{"formula": "Fe4RhPd4 (1 0 0)", "sg": "I4/mmm", "case": "film thickness 7.9 Å", "xc": "PBEsol", "surface formation energy [J/m2]": 2.1}